First-principles data

According to HSE06+D3(BJ), Se1 Te1 V1 [P2/m, #10] (remark: doubtful: the cell and its end members may not have kept one structure) has an energy of mixing from VTe2 and VSe2 in the P-3m1 structure of -18.43 meV/atom.